DFT-HSE06 predicts that sodium substituting for tin in alpha-SnO (P4/nmm) has a r$_{min}$(Na–O), charge state q = -1 of 2.29 Å and a distance of the Na atom from the lattice site, charge -1 of 0.14 Å.
DD-RSH-CAM predicts that sodium substituting for hafnium in ferroelectric orthorhombic HfO$_2$ has a r$_{min}$(Na–O), charge state q = +1 of 2.06 Å, a distance of the Na atom from the lattice site, charge +1 of 0.37 Å, a r$_{min}$(Na–O), charge state q = 0 of 2.06 Å, a distance of the Na atom from the lattice site, charge 0 of 0.29 Å, a r$_{min}$(Na–O), charge state q = -1 of 2.05 Å and a distance of the Na atom from the lattice site, charge -1 of 0.25 Å.
DFT-HSE06 predicts that sodium in an interstitial position in monoclinic Ga$_2$O$_3$ has a r$_{min}$(Na–O), charge state q = +1 of 1.96 Å.
DD-RSH-CAM gives sodium substituting for tin in tetragonal rutile SnO$_2$ (remark: this charge state isn't settled) a r$_{min}$(Na–O), charge state q = +1 of 2.15 Å, a distance of the Na atom from the lattice site, charge +1 of 0.00 Å, a r$_{min}$(Na–O), charge state q = -1 of 2.19 Å, a distance of the Na atom from the lattice site, charge -1 of 0.00 Å, a r$_{min}$(Na–O), charge state q = -2 of 2.20 Å and a distance of the Na atom from the lattice site, charge -2 of 0.09 Å.